DFT results

We ran PBEsol on polar orthorhombic (Pca21) Hf0.5Zr0.5O2 with La on 12.5% of the cation sites, Ti on 6.25% of the cation sites and compensating vacancies on 3.12% of the O sites (stress-free, one quasi-random Hf13Zr13La4Ti2O62 cell, single domain, axis 1 the long one and 3 along the polarization as counted from fluorite) (remark: not checked against measurements) and found that its piezoelectric constant e31 is 0.55 C/m², its piezoelectric constant e32 is -0.37 C/m², its piezoelectric constant e15 is 0.23 C/m² and its piezoelectric constant e24 is 0.81 C/m².